DFT results

[SCAN] monoclinic Ga2Al10AsP7Sb4 (space group Cm, No. 8): calculated band-gap energy = 0.00 eV
[PBEsol] tetragonal MgCdZnSnS4 (space group I-4, No. 82): calculated band-gap energy = 0.86 eV
[MS0] TiVO4 (space group I-4m2): calculated band-gap energy = 0.00 eV
[PBEsol] trigonal HfTi2S4Se2 (space group P-3m1, No. 164), with the lattice vectors of HfZr2S4Se2: calculated band-gap energy = 0.29 eV
[GW (G₀W₀@PBEsol)] rhombohedral ordered GaSe0.5S0.5 (space group R3m, No. 160), (0001) in-plane biaxial strain of +2%: calculated band-gap energy = 1.71 eV
[r2SCAN] monoclinic ordered Mg0.25Hg0.75Te0.25Se0.75 (space group Cm, No. 8): calculated band-gap energy = 0.00 eV
[PBEsol+SOC] orthorhombic VRh (space group Cmmm, No. 65): calculated band-gap energy = 0.00 eV
[r²SCAN+rVV10] PdSe (space group P63mc): calculated band-gap energy = 0.00 eV; vs experiment: PdSe (P42/m): band gap = 0.2 eV (thermal gap)